Simulation summary

K2 O4 Sn1 Zn1 [I-4]; r²SCAN+SOC; valence-band spin splitting Δ<sub>v</sub> 0.00 meV; magnitude of the conduction-band spin splitting 0.00 meV
Y2Ir4AlSn3 [P-4m2]; DFT (r2SCAN); absorption cross section per unit volume of a small sphere in water from 400 to 700 nm 18 μm²/μm³; absorption cross section per unit volume of a small sphere in water from 700 to 1350 nm 6.5 μm²/μm³
B7 Br1 Cr3 O13 [F-43c]; r²SCAN+U; bulk modulus B<sub>0</sub> 169 GPa
Bi2 Mn1 Na3 Se6 [P-1]; r²SCAN+rVV10; magnitude of C<sub>Q</sub>(Mn) 11.4 MHz; highest NQR transition frequency for Mn 3.42 MHz
ThZrGe2O8 [I-4m2]; DFT (r2SCAN); magnitude of C<sub>Q</sub>(Zr) 2.04 MHz; highest NQR transition frequency for Zr 0.613 MHz
Au1 Ba2 Se1 [Pmmn]; r²SCAN+rVV10; ΔE<sub>f</sub> -1.48 eV atom⁻¹
At1 Br5 Tl6 [C2/m]; r²SCAN+rVV10 shifted to the HSE06 gap; RI (long-wavelength limit) 2.29; ε<sub>inf</sub> 5.24; real refractive index (589 nm) 2.46; static electronic birefringence 0.018; birefringence at 589 nm 0.019; absorption threshold for vertical transitions at α = 1 μm⁻¹ 2.60 eV
C17H17NO2S [P21]; r²SCAN+rVV10; atomic volume 8.9 A^3/atom
TlMnTeO6 [P312]; DFT (r2SCAN); absolute local spin moment on Tl including SOC 0.15 μB; absolute local spin moment on Mn including SOC 2.38 μB; total spin magnetization with SOC 2.30 μB per formula unit
ThMn12-type ZrFe<sub>12</sub> [I4/mmm]; DFT (r2SCAN); G 75.5 GPa; tensile modulus 196 GPa; Poisson's ratio 0.29; density 7.61 g cm⁻³; incompressibility K 159 GPa; universal elastic anisotropy index 0.02
In3 Sc2 Zn3 [Pm]; DFT (r2SCAN); real part of the dielectric function at 633 nm -2.7; absorptive part ε<sub>2</sub> of the complex permittivity for 633 nm light 25
Al1 Ca2 O6 Pd1 [P2<sub>1</sub>/c]; DFT (r2SCAN); interband part of Im ε(ω) at a photon energy of 0.5 eV 4.5; interband part of Im ε(ω) at a photon energy of 0.75 eV 2.9; interband part of Im ε(ω) at a photon energy of 1 eV 1.7; interband part of Im ε(ω) at a photon energy of 1.25 eV 1.0; interband part of Im ε(ω) at a photon energy of 1.5 eV 0.67; interband part of Im ε(ω) at a photon energy of 2 eV 0.55
Y3IrPdAl2Sn2 [Amm2]; DFT (r2SCAN); resistivity–mean free path product along the worst axis 31.1 ×10⁻¹⁶ Ω m²
Hf1 Ir1 Rh1 Ti1 [F-43m]; DFT (r2SCAN); interband part of Im ε(ω) at a photon energy of 3 eV 14; interband part of Im ε(ω) at a photon energy of 5 eV 13
Cs1 K1 S1 Se2 Si1 [C2/m]; r²SCAN+rVV10; average QTAIM charge of Cs 0.80 e; average QTAIM charge of K 0.83 e; average QTAIM charge of Si 2.44 e; average QTAIM charge of Se -1.32 e; average QTAIM charge of S -1.43 e
Bi1 Cs1 F6 K1 [P-31c]; DFT (r2SCAN); V<sub>zz</sub>(F) 11.3 ×10²¹ V/m²; asymmetry parameter η of the F EFG tensor 0.03